Calculated properties

rhombohedral YOF [R-3m] (at 600 K) was studied in DFT (r2SCAN), where its upper cut-off frequency enclosing 50% of the integrated spectral thermal conductivity κ(ω) equals 88 cm^-1 and its upper cut-off frequency enclosing 90% of the integrated spectral thermal conductivity κ(ω) equals 256 cm^-1.
BeCN<sub>2</sub> [I-4m2] (at a temperature of 300 K) was studied in DFT (r2SCAN), where its upper cut-off frequency enclosing 50% of the integrated spectral thermal conductivity κ(ω) equals 166 cm^-1 and its upper cut-off frequency enclosing 90% of the integrated spectral thermal conductivity κ(ω) equals 334 cm^-1.
Within DFT (r2SCAN), Gd<sub>2</sub>BaO<sub>4</sub> [Fd-3m] (at a temperature of 600 K) is found to have an upper cut-off frequency enclosing 50% of the integrated spectral thermal conductivity κ(ω) of 39 cm^-1 and an upper cut-off frequency enclosing 90% of the integrated spectral thermal conductivity κ(ω) of 110 cm^-1.
V<sub>2</sub>SrO<sub>6</sub> [Pnma] (at a temperature of 600 K) was studied in DFT (r2SCAN), where its upper cut-off frequency enclosing 50% of the integrated spectral thermal conductivity κ(ω) equals 81 cm^-1 and its upper cut-off frequency enclosing 90% of the integrated spectral thermal conductivity κ(ω) equals 601 cm^-1.
Within DFT (r2SCAN), AgAsO<sub>4</sub> [C2/c] (at a temperature of 600 K) is found to have an upper cut-off frequency enclosing 50% of the integrated spectral thermal conductivity κ(ω) of 52 cm^-1 and an upper cut-off frequency enclosing 90% of the integrated spectral thermal conductivity κ(ω) of 195 cm^-1.
Within DFT (r2SCAN), Mg3BiN [Pm-3m] (at 300 K) is found to have an upper cut-off frequency enclosing 50% of the integrated spectral thermal conductivity κ(ω) of 62 cm^-1 and an upper cut-off frequency enclosing 90% of the integrated spectral thermal conductivity κ(ω) of 283 cm^-1.
Within DFT (r2SCAN), ScGaO3 [C2/c] (at 600 K) is found to have an upper cut-off frequency enclosing 50% of the integrated spectral thermal conductivity κ(ω) of 73 cm^-1 and an upper cut-off frequency enclosing 90% of the integrated spectral thermal conductivity κ(ω) of 202 cm^-1.
Within DFT (r2SCAN), MgAgAs-type PtErSb (at a temperature of 300 K) is found to have an upper cut-off frequency enclosing 50% of the integrated spectral thermal conductivity κ(ω) of 56 cm^-1 and an upper cut-off frequency enclosing 90% of the integrated spectral thermal conductivity κ(ω) of 128 cm^-1.
BaCaMgSb2 [Cmc21] (at 300 K) was studied in r²SCAN+rVV10, where its upper cut-off frequency enclosing 50% of the integrated spectral thermal conductivity κ(ω) equals 42 cm^-1 and its upper cut-off frequency enclosing 90% of the integrated spectral thermal conductivity κ(ω) equals 94 cm^-1.
Within DFT (r2SCAN), Ga<sub>2</sub>Cu<sub>3</sub>CaSb<sub>2</sub>O<sub>12</sub> [Pn-3] (at a temperature of 600 K) is found to have an upper cut-off frequency enclosing 50% of the integrated spectral thermal conductivity κ(ω) of 77 cm^-1 and an upper cut-off frequency enclosing 90% of the integrated spectral thermal conductivity κ(ω) of 188 cm^-1.
Within r²SCAN+rVV10, Sr2CaMgSe4 [P2/m] (at 600 K) is found to have an upper cut-off frequency enclosing 50% of the integrated spectral thermal conductivity κ(ω) of 50 cm^-1 and an upper cut-off frequency enclosing 90% of the integrated spectral thermal conductivity κ(ω) of 122 cm^-1.
Within r²SCAN+U, Ni<sub>9</sub>ZnO<sub>10</sub> [P-1] (at a temperature of 600 K) is found to have an upper cut-off frequency enclosing 50% of the integrated spectral thermal conductivity κ(ω) of 84 cm^-1 and an upper cut-off frequency enclosing 90% of the integrated spectral thermal conductivity κ(ω) of 254 cm^-1.